Calculated properties

crystal & space group & method & calculated bandgap [eV] \\
\hline
Ir2CoGe4 & C2/m & HISS+SOC & 0.0 \\